[G₀W₀@r2SCAN] rhombohedral AlNi4Ge3 (R3), start: r²SCAN: G0W0 quasiparticle lifetime of electrons 2 eV above the Fermi level = 8.2 fs, G0W0 electron inelastic mean free path at 2 eV = 5.5 nm, hot-hole lifetime at 2 eV (G0W0) = 8.4 fs, G0W0 hole inelastic mean free path at 2 eV = 0.71 nm, G0W0 electron inelastic mean free path at 5 eV = 2.2 nm
[G₀W₀@r2SCAN] orthorhombic AlZn2Zr2 (Cmmm): G0W0 quasiparticle lifetime of electrons 2 eV above the Fermi level = 6.0 fs, G0W0 electron inelastic mean free path at 2 eV = 2.6 nm, G0W0 electron inelastic mean free path at 5 eV = 0.8 nm, hot-hole lifetime at 2 eV (G0W0) = 3.9 fs, G0W0 hole inelastic mean free path at 2 eV = 1.9 nm
[G₀W₀@r2SCAN] tetragonal Ga6PdLa (P4/mmm): G0W0 quasiparticle lifetime of electrons 2 eV above the Fermi level = 16.1 fs, G0W0 electron inelastic mean free path at 2 eV = 2.1 nm, G0W0 electron inelastic mean free path at 5 eV = 1.1 nm, hot-hole lifetime at 2 eV (G0W0) = 11.1 fs, G0W0 hole inelastic mean free path at 2 eV = 5.6 nm
[G₀W₀@r2SCAN] cubic Sn2NiLi (Fm-3m): G0W0 quasiparticle lifetime of electrons 2 eV above the Fermi level = 9.4 fs, G0W0 electron inelastic mean free path at 2 eV = 11.2 nm, G0W0 electron inelastic mean free path at 5 eV = 3.0 nm, hot-hole lifetime at 2 eV (G0W0) = 4.8 fs, G0W0 hole inelastic mean free path at 2 eV = 0.8 nm
[G₀W₀@r2SCAN] WC-type HfN: G0W0 quasiparticle lifetime of electrons 2 eV above the Fermi level = 5.1 fs, G0W0 electron inelastic mean free path at 2 eV = 2.1 nm, G0W0 electron inelastic mean free path at 5 eV = 1.5 nm, hot-hole lifetime at 2 eV (G0W0) = 2.6 fs, G0W0 hole inelastic mean free path at 2 eV = 1.2 nm
[G₀W₀@r2SCAN] Zr2BS (P63/mmc): G0W0 quasiparticle lifetime of electrons 2 eV above the Fermi level = 8.4 fs, G0W0 electron inelastic mean free path at 2 eV = 4.7 nm, G0W0 electron inelastic mean free path at 5 eV = 0.8 nm, hot-hole lifetime at 2 eV (G0W0) = 5.6 fs, G0W0 hole inelastic mean free path at 2 eV = 1.3 nm
[G₀W₀@r2SCAN] orthorhombic GaMg6Ge2 (Immm): G0W0 quasiparticle lifetime of electrons 2 eV above the Fermi level = 9.9 fs, G0W0 electron inelastic mean free path at 2 eV = 8.5 nm, G0W0 electron inelastic mean free path at 5 eV = 2.7 nm, hot-hole lifetime at 2 eV (G0W0) = 3.0 fs, G0W0 hole inelastic mean free path at 2 eV = 1.8 nm
[G₀W₀@r2SCAN] LaHf3N4 (P63/mmc): G0W0 quasiparticle lifetime of electrons 2 eV above the Fermi level = 7.0 fs, G0W0 electron inelastic mean free path at 2 eV = 3.4 nm, G0W0 electron inelastic mean free path at 5 eV = 0.6 nm, hot-hole lifetime at 2 eV (G0W0) = 3.7 fs, G0W0 hole inelastic mean free path at 2 eV = 2.45 nm
[G₀W₀@r2SCAN] hexagonal YSi2 (P6/mmm): G0W0 quasiparticle lifetime of electrons 2 eV above the Fermi level = 11.3 fs, G0W0 electron inelastic mean free path at 2 eV = 9.3 nm, G0W0 electron inelastic mean free path at 5 eV = 1.5 nm, hot-hole lifetime at 2 eV (G0W0) = 9.3 fs, G0W0 hole inelastic mean free path at 2 eV = 5.7 nm
[G₀W₀@r2SCAN] rhombohedral ordered Hf0.25Zr0.75N (R-3m): G0W0 quasiparticle lifetime of electrons 2 eV above the Fermi level = 7.2 fs, G0W0 electron inelastic mean free path at 2 eV = 6.7 nm, G0W0 electron inelastic mean free path at 5 eV = 1.1 nm, hot-hole lifetime at 2 eV (G0W0) = 6.4 fs, G0W0 hole inelastic mean free path at 2 eV = 5.73 nm
[G₀W₀@r2SCAN] hexagonal Ni6WTi (P-6m2): G0W0 quasiparticle lifetime of electrons 2 eV above the Fermi level = 5.2 fs, G0W0 electron inelastic mean free path at 2 eV = 1.2 nm, G0W0 electron inelastic mean free path at 5 eV = 1.1 nm, hot-hole lifetime at 2 eV (G0W0) = 5.3 fs, G0W0 hole inelastic mean free path at 2 eV = 0.7 nm
[G₀W₀@r2SCAN] rhombohedral Pd2Te3 (R-3m): G0W0 quasiparticle lifetime of electrons 2 eV above the Fermi level = 4.7 fs, G0W0 electron inelastic mean free path at 2 eV = 1.7 nm, G0W0 electron inelastic mean free path at 5 eV = 1.7 nm, hot-hole lifetime at 2 eV (G0W0) = 9.5 fs, G0W0 hole inelastic mean free path at 2 eV = 3.3 nm
[G₀W₀@r2SCAN] rhombohedral Sc2AsS (R-3m): G0W0 quasiparticle lifetime of electrons 2 eV above the Fermi level = 2.84 fs, G0W0 electron inelastic mean free path at 2 eV = 0.7 nm, G0W0 electron inelastic mean free path at 5 eV = 0.6 nm, hot-hole lifetime at 2 eV (G0W0) = 17.2 fs, G0W0 hole inelastic mean free path at 2 eV = 6.6 nm
[G₀W₀@r2SCAN] AgBiTe2 (R-3m): G0W0 quasiparticle lifetime of electrons 2 eV above the Fermi level = 32.7 fs, G0W0 electron inelastic mean free path at 2 eV = 23.9 nm, G0W0 electron inelastic mean free path at 5 eV = 2.8 nm, hot-hole lifetime at 2 eV (G0W0) = 25.3 fs, G0W0 hole inelastic mean free path at 2 eV = 18.6 nm
[G₀W₀@r2SCAN] orthorhombic PdBa2 (Pnma): G0W0 quasiparticle lifetime of electrons 2 eV above the Fermi level = 2.5 fs, G0W0 electron inelastic mean free path at 2 eV = 0.6 nm, G0W0 electron inelastic mean free path at 5 eV = 0.3 nm, hot-hole lifetime at 2 eV (G0W0) = 7.0 fs, G0W0 hole inelastic mean free path at 2 eV = 0.7 nm
[G₀W₀@r2SCAN] rhombohedral Ta3HfC4 (R-3m): G0W0 quasiparticle lifetime of electrons 2 eV above the Fermi level = 10.7 fs, G0W0 electron inelastic mean free path at 2 eV = 7.5 nm, G0W0 electron inelastic mean free path at 5 eV = 1.63 nm, hot-hole lifetime at 2 eV (G0W0) = 16.5 fs, G0W0 hole inelastic mean free path at 2 eV = 11.4 nm